Computed values

a-SiO<sub>2</sub> (4.1 Si-CH<sub>3</sub>/nm²), reaction RuO4 → RuO4 (which only trades O with the surface, and is left with no bond to it), surface cell area 1.45 nm², p = 10 Pa
functional: transition-state theory on ωB97M-V//r2SCAN+rVV10
remark: r2SCAN+rVV10 missed its lab check on sticking probabilities; a lower path may exist; a lower, reacted state exists; its electronic state is in doubt; may include the release of crowding strain; one patch of a glass that a learned potential made; the saddle may be that of another motion; the slab may have a lower form; with estimated vibrations
log10 k<sub>fwd</sub> (k<sub>fwd</sub> in s⁻¹, adsorbed reactant) at 250 °C: -13.5